Computed values

PET-MAD-S 1.6 (machine-learned potential) run on InGa3As4 [Cm] finished: volume = 24.2 Å³/atom
PBE+D3(BJ) run on CNH6F [R3m], ultrathin sheet, 2 layers (remark: doubtful) finished: electron affinity = 4.94 eV
PBEsol run on HfNi4As2 [P42/mnm], neutral Hf antisite on the Ni site, 28-atom cell finished: density of states within about 0.4 eV of the Fermi level = 0.627 states/eV per atom
PET-MAD-S 1.6 (machine-learned potential) run on cubic Sr2MgWO6 finished: volume = 12.4 Å³/atom
PBE+D3(BJ) run on SnBiSbSe4, Ge-for-Bi substitution in a sheet, 1 in 4 (remark: doubtful: it includes the strain energy of another functional's geometry) finished: substitution energy = 0.70 eV
PBE run on rhombohedral KNbO3 [R3m] finished: lattice constant a = 5.735 Å, lattice constant c = 7.060 Å, density = 4.459 g/cm³, mean distance to the nearest neighbour = 2.071 Å, mean distance from Nb to its 3 nearest neighbours = 1.893 Å; vs observed: KNbO3 (Amm2): density 4.64 g/cm³ (298 K)
PBEsol run on Fe2Ni3 [C2/m] finished: net magnetic moment = 1.40 μB/atom; vs observed: Fe0.4Ni0.6 (alloy, Fm-3m): saturation moment per atom 1.45 μB
PET-OMAD-S+D3(BJ) (machine-learned potential) run on Mo2S3Se [C2/m], ultrathin sheet, 1 layer finished: cleavage energy = 0.87 J/m2